Computed values

r2SCAN meta-GGA gives N on O's site near the interface of amorphous Al2O3 on amorphous InGaZn4O7 (2.3 Å into the amorphous Al2O3 from interface 1, at a site bonded to 4 Al) (remark: one site in one model; the same calculation in HSE06 missed its lab check) a trap energy ET − EV for the 0/-1 transition, with respect to the a-InGaZn4O7 valence band of 1.25 eV.
r2SCAN meta-GGA predicts that an O vacancy with added NH near the interface of amorphous HfO2 on amorphous InGaZn4O7 (0.6 Å into the amorphous InGaZn4O7 from interface 1) (remark: one site in one model; the glass itself may hold the carrier; the passivant doesn't stay bonded at the defect; includes a wider rearrangement of the stack; an unsure charge correction; its depth differs with its charge; the same calculation in HSE06 missed its lab check) has a trap energy ET − EV for the +6/0 transition, with respect to the a-InGaZn4O7 valence band of 0.86 eV.